Calculated properties

Calculations on a neutral Ti monovacancy (VTi) (site 3 of 3) in Ti$_{3}$Ta$_{2}$Zr$_{3}$Si$_{8}$ (space group Pm, no. 6) (pure-element reservoirs, 32-atom supercell) with DFT (PBEsol) yield an E$_{f}$ of 2.92 eV.
Calculations on Ta$_{2}$MgS$_{4}$ (space group Pnnm, no. 58) with DFT (PBEsol) yield a ΔE$_{f}$ of -1.29 eV per atom.
With DFT-LDA, we obtain for the (100) surface of PdCo2Ge2 (space group P4/mbm) (13.6 Å film) a net magnetization of 0.11 Bohr magnetons per atom.
Calculations on a (110) slab of AgPd$_{2}$Sb (with a thickness of about 9 Å, orientation given in the ordered crystal's own axes) with BLYP (remark: doubtful) yield an average DOS within approximately ±0.2 eV of the Fermi level of 0.464 states/eV per atom.
With MN12-SX, we obtain for neutral antisite Ga on the Tl sublattice (GaTl) in GaTl$_{2}$LiF$_{6}$ (space group P-3m1, no. 164) (supercell of 30 atoms) a calculated max. energy gap near E$_{F}$ of 4.951 eV and a calculated E$_{LUMO}$ − E$_{HOMO}$ of 4.951 eV.
With WC, we obtain for PtPdGe (space group I-4m2, no. 119) an average DOS within approximately ±0.4 eV of the Fermi level of 0.310 states/eV per atom.
Calculations on In$_{2}$Ag$_{4}$Cu$_{2}$Au (space group Cm, no. 8) with PET-OMat-S (machine-learned potential) yield a ΔE$_{f}$ of -0.02 eV per atom.
Calculations on ZrZn$_{2}$F$_{8}$(0 0 1) surface (space group C2/m, no. 12) (slab thickness = 8.5 Å) with HSE06 hybrid DFT yield an average nearest-neighbour interatomic distance of 1.984 Å, a slab thickness between the outermost nuclei of 6.880 Å and a minimum atomic pair distance r$_{min}$ of 1.915 Å.
Calculations on InSeO3F (space group P21/m) with r2SCAN meta-GGA yield a hole effective mass (harmonic mean over directions) of 1.525 mₑ.
Calculations on a neutral Y-on-Ca antisite in CaY2SnN (space group P4/mmm) (30-atom cell, from the pure elements) with SevenNet-0 (machine-learned potential) yield an E$_{f}$ of -0.45 eV.
With PET-MAD-S 1.6 (machine-learned potential), we obtain for La substituting for Ba (LaBa) in Ga$_{4}$Ba (space group I4/mmm, no. 139) (sublattice concentration 1/5) a substitution energy E$_{sub}$ of -0.31 eV.
Calculations on Mg3ZnGa4 (space group Immm) with vdW-DF3-opt1 (remark: doubtful: it includes the strain energy of another functional's geometry) yield a ΔE$_{f}$ of -0.08 eV per atom.
Calculations on AlLaSi$_{2}$(11-20) surface (space group P-3m1, no. 164) (slab thickness = 10.4 Å) with r2SCAN+SOC yield an average DOS within approximately ±0.2 eV of the Fermi level of 0.320 states/eV per atom.
Calculations on Mn$_{2}$PbI$_{6}$ (space group C2/m, no. 12) with DFT-LDA yield a net magnetization of 1.11 Bohr magnetons per atom.
Calculations on AlPt$_{4}$Sc$_{2}$Si(0 1 0) surface (space group Amm2, no. 38) (slab thickness = 3.5 Å) with DFT (PBEsol) (remark: doubtful) yield an average DOS within approximately ±0.2 eV of the Fermi level of 0.515 states/eV per atom.
Calculations on a neutral N interstitial in YPdAl5 (space group P4/mmm) (28-atom cell) with SCAN+rVV10 yield an average DOS within approximately ±0.4 eV of the Fermi level of 0.279 states/eV per atom.